First-principles data

monoclinic Zn₂Cu₂Sn₃SiP₈ (space group C2); DFT-HSE06 (remark: doubtful: it includes the strain energy of another functional's geometry); energy of mixing from Zn4Sn3SiP8 and Cu4Sn3SiP8 in the C2 structure: 19.01 meV/atom